Q: What does optB88-vdW//r²SCAN+rVV10 give for the reaction O-H* + Ta(NMe2)5 → O-Ta(NMe2)4* + HNMe2 (Ta(NMe2)5 = pentakis(dimethylamido)tantalum) at a full inhibitor layer of bis(dimethylamino)dimethylsilane (bound by SiMe2(NMe2)2 + H* → SiC4H12N* + C2H7N; 2.1 per nm²) on a-SiO2 (4.1 OH/nm²) (1.45 nm² periodic slab model) (remark: not checked against measurements; an unconfirmed saddle; one patch of a glass that a learned potential made; the slab has a lower form)?
A: The transition-state energy (relative to the separated reactants) is 0.09 eV, the activation barrier (from the adsorbed state) is 1.23 eV and the shift of the transition-state energy by the inhibitor (inhibited less uninhibited surface, each at its best site) is 1.55 eV.

Q: What does scalar-relativistic LDA give for the isolated neutral Sc–La diatomic system (lowest-energy state found, with respect to the isolated atoms) (remark: not checked against measurements)?
A: The interaction energy (0.7 Å apart) is 610.1 eV, the interaction energy (0.8 Å apart) is 382.5 eV, the interaction energy (0.9 Å apart) is 250.2 eV, the interaction energy (1 Å apart) is 163.7 eV, the interaction energy (1.1 Å apart) is 105.9 eV and the interaction energy (1.2 Å apart) is 69.76 eV.

Task: estimate the r²SCAN + spin-orbit coupling + Boltzmann transport with a constant mean free path result for LaMgAg (P-62m) (r2SCAN-relaxed structure) (remark: the same calculation in r2SCAN missed its lab check).
Answer: apparent carrier density from the size of the mean Hall coefficient at 295 K 3.23 ×10²² cm⁻³ and Hall mobility at 295 K per nm of mean free path 1.14 cm²/(V s)

Q: What does B2GP-PLYP-D3(BJ)//ωB97X-D3(BJ) give for CHF2CF2OCHCF3⁻ formation by electron attachment to gas-phase CF3CH2OCF2CHF2 with loss of a neutral hydrogen atom (parent molecule: 1,1,2,2-tetrafluoroethyl 2,2,2-trifluoroethyl ether) (remark: not checked against measurements)?
A: The thermochemical threshold energy at 0 K is 2.07 eV.